Computed values

Crystal & Space group & System & Theory & Remark & Isotropic hyperfine parameter a for ¹⁷O [MHz] & ¹⁷O axial hyperfine parameter b with A∥ = a + 2b [MHz] & ¹⁷O quadrupolar coupling constant C_Q [MHz] & net spin within the atom's Voronoi cell [electrons] \\
\hline
alpha-quartz SiO2 & P3221 & C on O's site, charge 0, spin 1, about C1 symmetry, nucleus: O with 2 Si at 1.61 to 1.62 Å, 2.73 Å from the atom with the most spin & PBEsol on HSE06 geometries & - & -12.1 & -2.44 & -4.79 & 0.040 \\
monoclinic HfO2 & No. 14 & Al substituting for Hf (Al_Hf), charge +1, spin 1, about C1 symmetry, nucleus: O with 1 Al at 2.10 Å and 2 Hf at 2.25 to 2.36 Å, with the most spin & PBEsol on HSE06 geometries & a lower, rearranged state exists & -12.7 & -38.2 & -7.00 & 0.660 \\